Simulation summary

## rutile TiO2 (space group P42/mnm), +1.5% biaxial strain in the (001) plane
DFT-PBEsol results
remark: doubtful
average electron effective mass: 0.81 mₑ
experiment: unstrained TiO2 (anatase, I41/amd): electron mass 1 m_e (smallest effective mass, slightly oxygen-deficient)

## GeSSe (space group P3m1)
r2SCAN+D3(BJ)-ATM results
average electron effective mass: 0.39 mₑ

## rhombohedral ordered In0.8Al0.2P (space group R3m)
DFT-PBE results
average electron effective mass: 0.07 mₑ

## tetragonal Ag2ClF (space group P4/mmm)
DFT-PBE results
average electron effective mass: 0.33 mₑ